Computed values

RPBE-D3//r2SCAN+rVV10 gives SiMe3(OMe) adsorbed on α-quartz SiO2(0001) with 9.7 geminal silanols per nm² (undissociated, 0.70 molecules/nm²) (remark: the same calculation in r2SCAN+rVV10 missed its lab check) an energy of adsorption, negative when adsorption is favorable of -0.56 eV. transition-state theory on r2SCAN+rVV10 gives the reaction N-H* + Ru(PhEt)(Et-chd) → N-Ru(Et-chd)(PhEt·H)* (Ru(PhEt)(Et-chd) = (1-ethyl-1,4-cyclohexadiene)(ethylbenzene)ruthenium) at a full inhibitor layer of acetic acid (bound by AcOH + NH2* → C2H3O2* + NH3; 4.3 per nm²) on a-Si3N4 slab terminated by NH2 (4.3 nm⁻²) and NH (4.3 nm⁻²) (1.16 nm² supercell, gas pressure 10 Pa) (remark: not checked against measurements; crowded by its periodic images; its edge-sharing tetrahedra may be unusually reactive; one patch of a glass that a learned potential made; the slab has a lower form; with estimated vibrations) a log10(A / s⁻¹) for the reaction from the adsorbed state at 250 °C of 12.6 and a decadic logarithm of the rate coefficient in s⁻¹ for reaction out of the adsorbed state at 250 °C of -17.7.